Computed values

[revPBE] Sn8AuPd (space group #21), (010) surface plane, 17.3 Å thick film (remark: doubtful: it includes the strain energy of another functional's geometry): surface energy = 0.32 J/m2
[WC] ZrTaC2 (space group P4/mmm): volume = 11.8 Å³/atom
[PBEsol] SbAs4 (space group C2/m), neutral As interstitial, 30-atom cell: density of states within about 0.4 eV of the Fermi level = 0.247 states/eV per atom
[PW91] Cr3Si (space group Pm-3n), neutral Si vacancy, 32-atom cell, Si-rich (remark: doubtful: it includes the strain energy of another functional's geometry): defect formation energy = 3.68 eV